Computed values

compound	system	functional	remark	result
α-cristobalite SiO2(101) at a single-silanol coverage of 4.9 groups/nm²	etch step (*O)3SiF + H2O(g) → (*O)2SiF(OH) + *OH (H2O breaking the Si-O back bond; biaxially strained by -4%), 1.50 nm² cell	HSE06-D3(BJ)//r2SCAN+rVV10 with a ωB97M-V cluster correction	r2SCAN+rVV10 missed its lab check on barriers	E(TS) − E(adsorbed reactants) 1.94 eV; ΔETS vs. isolated reactants 1.28 eV; reverse barrier 1.55 eV
otherwise unpassivated Ge(001)-(2×1)	reaction GaCH3* → Ga* + CH3* (decomposition of an adsorbed fragment; the group's CH3 moves to a surface Ge atom that is three or more bonds from its site) bridging neighbouring atoms of two dimers in one row (Ge and Ge), 2.56 nm² cell	rev-vdW-DF2//r2SCAN+rVV10	r2SCAN+rVV10 missed its lab check on barriers	Ea 0.54 eV; reverse barrier 0.93 eV
Si(111), with one H on each top Si atom	etch step (*Si)GeCl3 + HF(g) + H2O(g) → *SiH + GeCl3F(g) + H2O(g) (HF breaking the last Ge-Si back bond, with H2O as the proton's relay), 1.15 nm² cell	r2SCAN+rVV10	this method missed its lab check on barriers	E(TS) − E(adsorbed reactants) 2.58 eV; ΔETS vs. isolated reactants 1.72 eV; E(TS) − E(adsorbed products) 1.94 eV